Computed values

Q: What does r2SCAN give for Pt₅Ge₂ [#15]?
A: The density of states at the Fermi level is 0.39 per eV per atom.

Q: What does r2SCAN+rVV10 give for La₄NiBi₂ [#139]?
A: The density of states at the Fermi level is 0.84 per eV per atom.

Task: estimate the r2SCAN result for BiRhTiO₆ [#149].
Answer: density of states at the Fermi level 0.28 per eV per atom

Task: estimate the r2SCAN result for Y₃Sc [#63].
Answer: density of states at the Fermi level 0.88 per eV per atom

Q: What does r2SCAN give for Sr2Rh [Pnma]?
A: The density of states at the Fermi level is 0.59 per eV per atom.

Q: What does r2SCAN give for PtCuGa₂ [#2]?
A: The density of states at the Fermi level is 0.28 per eV per atom.

Q: What does r2SCAN give for Sc₄PdPt₅ [#12]?
A: The density of states at the Fermi level is 0.52 per eV per atom.

Task: estimate the r2SCAN result for CrNi6Ag [P4/mmm].
Answer: density of states at the Fermi level 1.05 per eV per atom

Q: What does r2SCAN+rVV10 give for Bi3Te2Se [P-3m1]?
A: The density of states at the Fermi level is 0.019 per eV per atom.

Q: What does r2SCAN give for MgNi₃B₂ [#181]?
A: The density of states at the Fermi level is 0.21 per eV per atom.

Q: What does r2SCAN give for Ti3PdC2 [P63/mmc]?
A: The density of states at the Fermi level is 0.73 per eV per atom.

Task: estimate the r2SCAN result for SrIrIn₆ [#123].
Answer: density of states at the Fermi level 0.32 per eV per atom